* Ti6In2C (P4/mmm): MACE-MPA-0 (machine-learned potential) E_form -0.4 eV atom⁻¹